DFT results

## (N2H6)(H2PO4)2 (space group P21/c)
r2SCAN+rVV10 results
energy separation between the two highest valence bands: 0.00 eV

## Na<sub>2</sub>Ge<sub>3</sub>P<sub>3</sub> (space group C2/m)
r2SCAN results
C11: 45.8 GPa
C12: 15.0 GPa
C13: 21.7 GPa
C22: 136 GPa
C23: 15.3 GPa
C33: 55.9 GPa

## CoNiMg<sub>6</sub>O<sub>8</sub> (space group P4/mmm)
r2SCAN+U shifted to the HSE06 gap results
long-wavelength refractive index: 1.82
high-frequency dielectric constant: 3.30
optical constant n at 589 nm: 1.84
double refraction at long wavelengths: 0.002
Δn(589 nm): 0.003
Abbe number: 40

## Pt<sub>3</sub>MgO<sub>6</sub> (space group Cmmm)
HSE06 results
calculated minimum direct band gap: 1.37 eV
calculated fundamental gap including spin–orbit effects: 1.23 eV
calculated lowest direct bandgap including spin-orbit interaction: 1.26 eV

## SrCo2(PO4)2 (space group P-1)
r2SCAN+U results
electron density-of-states effective mass: 20 m_e
conduction band effective density of states N<sub>c</sub> at 300 K: 2.3e+21 cm^-3
gap to the next-higher conduction band in the same spin channel: 0.06 eV
energy of the opposite-spin conduction band minimum above the CBM: 0.37 eV
m<sub>dh</sub>*: 16 m_e
N<sub>V</sub> (300 K): 1.6e+21 cm^-3

## MnIn2IO8 (space group Cmmm)
r2SCAN shifted to the HSE06 gap results
calculated onset energy in excess of the band gap E<sub>g</sub>: 1.08 eV
direct optical absorption onset E<sub>onset</sub> at 10 μm⁻¹: 4.33 eV
direct-transition absorption coefficient α(589 nm): 0.00 per μm
ideal PCE at 0.5 μm absorber thickness (direct transitions only): 1.2 %

## AlCs<sub>6</sub>Sb<sub>3</sub> (space group P2<sub>1</sub>/m)
r2SCAN+rVV10 results
calculated E<sub>gap</sub>: 1.1 eV

## CuLa<sub>4</sub>N<sub>2</sub> (space group Cmcm)
r2SCAN results
unscreened plasma frequency: 2.25 eV
Fermi-surface rms average of v<sub>F</sub>: 2.71 ×10⁵ m/s
electrical resistivity times electron MFP: 28.1 ×10⁻¹⁶ Ω m²
minimum plasma frequency: 2.00 eV
maximum plasma energy ħω_p: 2.39 eV
figure of merit ρλ along the optimal transport axis: 24.0 ×10⁻¹⁶ Ω m²